DFT results

| crystal | space group | system | experiment | method | result |
|---|---|---|---|---|---|
| CdMgTe$_{2}$ | R3m | (11$\bar{2}$0) facet, 9.2 Å film | - | DFT-r2SCAN | electron affinity χ 3.5 eV |
| TiTa | Cmmm | (010) surface, 13.9 Å film | - | vdW-DF-cx | work function 4.7 eV |
| PbCsBrCl$_{2}$ | P4/mmm | - | - | MACE-MPA-0 (machine-learned potential) | formation energy per atom -1.6 eV atom⁻¹ |
| CuNa$_{2}$O$_{2}$ | Immm | - | - | RPBE | average DOS within approximately ±0.2 eV of the Fermi level 0.630 states/eV per atom; highest spin moment of any atom 0.000 Bohr magnetons |
| W4S7Te | Cm | - | - | HSE06@PBE | calculated direct gap E$_{g}$,dir 1.935 eV |
| Zn$_{3}$SnO$_{4}$ | Cm | - | - | LAK | calculated E$_{g}$ 1.4 eV |
| RuCoGeSi | P4mm | (110) facet, 8.8 Å film | - | MACE-MPA-0 (machine-learned potential) | surface energy per unit area 1.2 J/m2 |
| Al | Fm$\bar{3}$m | (111) facet, 11.7 Å film | Al (fcc, Fm-3m): mean surface energy 1.169 J/m² (polycrystal, ultrasonic measurement) | DFT-PBEsol | surface energy per unit area 1.0 J/m2 |